DFT (r2SCAN) run on Ag6InSb (space group Pmm2) finished: imaginary part of the interband dielectric function at 0.5 eV = 72, imaginary part of the interband dielectric function at 0.75 eV = 38, imaginary part of the interband dielectric function at 1 eV = 27, imaginary part of the interband dielectric function at 1.25 eV = 32, imaginary part of the interband dielectric function at 1.5 eV = 28, imaginary part of the interband dielectric function at 2 eV = 21
DFT (r2SCAN) run on WPt5Cu2 (space group I4/mmm) finished: imaginary part of the interband dielectric function at 3 eV = 23, imaginary part of the interband dielectric function at 5 eV = 6.3
DFT (r2SCAN) run on HfTiPd2 (space group P4/mmm) finished: imaginary part of the interband dielectric function at 0.5 eV = 95, imaginary part of the interband dielectric function at 0.75 eV = 57, imaginary part of the interband dielectric function at 1 eV = 34, imaginary part of the interband dielectric function at 1.25 eV = 28, imaginary part of the interband dielectric function at 1.5 eV = 24, imaginary part of the interband dielectric function at 2 eV = 13
DFT (r2SCAN) run on TiNiPd3 (space group C2/m) finished: imaginary part of the interband dielectric function at 3 eV = 20, imaginary part of the interband dielectric function at 5 eV = 6.5
DFT (r2SCAN) run on MgZr2Zn2 (space group P4/mbm) finished: imaginary part of the interband dielectric function at 3 eV = 9.9, imaginary part of the interband dielectric function at 5 eV = 6.6
DFT (r2SCAN) run on Ta3Mn4Ga (space group P4/mmm) finished: imaginary part of the interband dielectric function at 0.5 eV = 29, imaginary part of the interband dielectric function at 0.75 eV = 29, imaginary part of the interband dielectric function at 1 eV = 31, imaginary part of the interband dielectric function at 1.25 eV = 34, imaginary part of the interband dielectric function at 1.5 eV = 31, imaginary part of the interband dielectric function at 2 eV = 29
DFT (r2SCAN) run on Zr4Rh3Au (space group Imm2) finished: imaginary part of the interband dielectric function at 3 eV = 16, imaginary part of the interband dielectric function at 5 eV = 10
DFT (r2SCAN) run on ZrRhGa4 (space group Cmcm) finished: imaginary part of the interband dielectric function at 0.5 eV = 44, imaginary part of the interband dielectric function at 0.75 eV = 43, imaginary part of the interband dielectric function at 1 eV = 34, imaginary part of the interband dielectric function at 1.25 eV = 30, imaginary part of the interband dielectric function at 1.5 eV = 31, imaginary part of the interband dielectric function at 2 eV = 28
DFT (r2SCAN) run on BaMgPtGe2 (space group I-4m2) finished: imaginary part of the interband dielectric function at 0.5 eV = 43, imaginary part of the interband dielectric function at 0.75 eV = 25, imaginary part of the interband dielectric function at 1 eV = 14, imaginary part of the interband dielectric function at 1.25 eV = 9.2, imaginary part of the interband dielectric function at 1.5 eV = 7.8, imaginary part of the interband dielectric function at 2 eV = 16
DFT (r2SCAN) run on CoPd3 (space group R-3m) finished: imaginary part of the interband dielectric function at 0.5 eV = 78, imaginary part of the interband dielectric function at 0.75 eV = 64, imaginary part of the interband dielectric function at 1 eV = 44, imaginary part of the interband dielectric function at 1.25 eV = 37, imaginary part of the interband dielectric function at 1.5 eV = 28, imaginary part of the interband dielectric function at 2 eV = 21
DFT (r2SCAN) run on BaPt5 (space group P6/mmm) finished: imaginary part of the interband dielectric function at 3 eV = 11, imaginary part of the interband dielectric function at 5 eV = 6.2
DFT (r2SCAN) run on HfNi4Al8 (space group I4/mmm) finished: imaginary part of the interband dielectric function at 0.5 eV = 77, imaginary part of the interband dielectric function at 0.75 eV = 48, imaginary part of the interband dielectric function at 1 eV = 38, imaginary part of the interband dielectric function at 1.25 eV = 29, imaginary part of the interband dielectric function at 1.5 eV = 25, imaginary part of the interband dielectric function at 2 eV = 19
r2SCAN+rVV10 run on Au5Sb4 (space group I4/m) finished: imaginary part of the interband dielectric function at 3 eV = 12, imaginary part of the interband dielectric function at 5 eV = 5.2
DFT (r2SCAN) run on Sc3Zr8 (space group C2/m) finished: imaginary part of the interband dielectric function at 0.5 eV = 89, imaginary part of the interband dielectric function at 0.75 eV = 55, imaginary part of the interband dielectric function at 1 eV = 43, imaginary part of the interband dielectric function at 1.25 eV = 32, imaginary part of the interband dielectric function at 1.5 eV = 25, imaginary part of the interband dielectric function at 2 eV = 16
DFT (r2SCAN) run on Cu5Zn3 (space group Cmmm) finished: imaginary part of the interband dielectric function at 0.5 eV = 21, imaginary part of the interband dielectric function at 0.75 eV = 6.4, imaginary part of the interband dielectric function at 1 eV = 3.3, imaginary part of the interband dielectric function at 1.25 eV = 2.0, imaginary part of the interband dielectric function at 1.5 eV = 1.4, imaginary part of the interband dielectric function at 2 eV = 1.2
DFT (r2SCAN) run on Ba2Zn7In (space group P-4m2) finished: imaginary part of the interband dielectric function at 0.5 eV = 59, imaginary part of the interband dielectric function at 0.75 eV = 35, imaginary part of the interband dielectric function at 1 eV = 35, imaginary part of the interband dielectric function at 1.25 eV = 27, imaginary part of the interband dielectric function at 1.5 eV = 23, imaginary part of the interband dielectric function at 2 eV = 18
DFT (r2SCAN) run on quaternary Heusler MnFeCoGa (space group F-43m) finished: imaginary part of the interband dielectric function at 0.5 eV = 76, imaginary part of the interband dielectric function at 0.75 eV = 42, imaginary part of the interband dielectric function at 1 eV = 32, imaginary part of the interband dielectric function at 1.25 eV = 29, imaginary part of the interband dielectric function at 1.5 eV = 27, imaginary part of the interband dielectric function at 2 eV = 26
DFT (r2SCAN) run on Zr2CuAg (space group Pmma) finished: imaginary part of the interband dielectric function at 0.5 eV = 8.0, imaginary part of the interband dielectric function at 0.75 eV = 11, imaginary part of the interband dielectric function at 1 eV = 19, imaginary part of the interband dielectric function at 1.25 eV = 24, imaginary part of the interband dielectric function at 1.5 eV = 27, imaginary part of the interband dielectric function at 2 eV = 27
DFT (r2SCAN) run on Ru2Rh (space group Cmcm) finished: imaginary part of the interband dielectric function at 0.5 eV = 166, imaginary part of the interband dielectric function at 0.75 eV = 107, imaginary part of the interband dielectric function at 1 eV = 77, imaginary part of the interband dielectric function at 1.25 eV = 60, imaginary part of the interband dielectric function at 1.5 eV = 52, imaginary part of the interband dielectric function at 2 eV = 51
DFT (r2SCAN) run on TiNiZnAl (space group F-43m) finished: imaginary part of the interband dielectric function at 0.5 eV = 4.7, imaginary part of the interband dielectric function at 0.75 eV = 6.8, imaginary part of the interband dielectric function at 1 eV = 25, imaginary part of the interband dielectric function at 1.25 eV = 31, imaginary part of the interband dielectric function at 1.5 eV = 21, imaginary part of the interband dielectric function at 2 eV = 15
DFT (r2SCAN) run on NbIr2Zn (space group I4/mmm) finished: imaginary part of the interband dielectric function at 3 eV = 30, imaginary part of the interband dielectric function at 5 eV = 13
DFT (r2SCAN) run on ZnInP (space group R-3m) finished: imaginary part of the interband dielectric function at 0.5 eV = 1.2, imaginary part of the interband dielectric function at 0.75 eV = 1.4, imaginary part of the interband dielectric function at 1 eV = 3.9, imaginary part of the interband dielectric function at 1.25 eV = 16, imaginary part of the interband dielectric function at 1.5 eV = 23, imaginary part of the interband dielectric function at 2 eV = 31
DFT (r2SCAN) run on Ca2CuAuN (space group P21/m) finished: imaginary part of the interband dielectric function at 0.5 eV = 14, imaginary part of the interband dielectric function at 0.75 eV = 9.3, imaginary part of the interband dielectric function at 1 eV = 6.3, imaginary part of the interband dielectric function at 1.25 eV = 3.9, imaginary part of the interband dielectric function at 1.5 eV = 5.8, imaginary part of the interband dielectric function at 2 eV = 9.8
DFT (r2SCAN) run on La2Ir3PtGa4 (space group P-4m2) finished: imaginary part of the interband dielectric function at 3 eV = 14, imaginary part of the interband dielectric function at 5 eV = 7.2
DFT (r2SCAN) run on CaCu2P2 (space group I4/mmm) finished: imaginary part of the interband dielectric function at 0.5 eV = 7.1, imaginary part of the interband dielectric function at 0.75 eV = 4.8, imaginary part of the interband dielectric function at 1 eV = 7.9, imaginary part of the interband dielectric function at 1.25 eV = 8.1, imaginary part of the interband dielectric function at 1.5 eV = 10, imaginary part of the interband dielectric function at 2 eV = 14
DFT (r2SCAN) run on Ti3NbPt12 (space group P4/mmm) finished: imaginary part of the interband dielectric function at 0.5 eV = 14, imaginary part of the interband dielectric function at 0.75 eV = 29, imaginary part of the interband dielectric function at 1 eV = 39, imaginary part of the interband dielectric function at 1.25 eV = 33, imaginary part of the interband dielectric function at 1.5 eV = 29, imaginary part of the interband dielectric function at 2 eV = 44
DFT (r2SCAN) run on SrPdAgSn2 (space group I-4m2) finished: imaginary part of the interband dielectric function at 3 eV = 9.4, imaginary part of the interband dielectric function at 5 eV = 5.5
DFT (r2SCAN) run on Co3Pt (space group C2/m) finished: imaginary part of the interband dielectric function at 0.5 eV = 84, imaginary part of the interband dielectric function at 0.75 eV = 63, imaginary part of the interband dielectric function at 1 eV = 45, imaginary part of the interband dielectric function at 1.25 eV = 37, imaginary part of the interband dielectric function at 1.5 eV = 30, imaginary part of the interband dielectric function at 2 eV = 22
DFT (r2SCAN) run on Ba2Ir3AuSn4 (space group P-4m2) finished: imaginary part of the interband dielectric function at 0.5 eV = 72, imaginary part of the interband dielectric function at 0.75 eV = 53, imaginary part of the interband dielectric function at 1 eV = 33, imaginary part of the interband dielectric function at 1.25 eV = 23, imaginary part of the interband dielectric function at 1.5 eV = 19, imaginary part of the interband dielectric function at 2 eV = 14
DFT (r2SCAN) run on CaMgAu2Al2 (space group P-3m1) finished: imaginary part of the interband dielectric function at 3 eV = 15, imaginary part of the interband dielectric function at 5 eV = 5.0
DFT (r2SCAN) run on Ca2Ir2In3Ge (space group Cm) finished: imaginary part of the interband dielectric function at 3 eV = 11, imaginary part of the interband dielectric function at 5 eV = 6.9
DFT (r2SCAN) run on Ba2CaAg3Sn4 (space group P-4m2) finished: imaginary part of the interband dielectric function at 3 eV = 8.5, imaginary part of the interband dielectric function at 5 eV = 5.2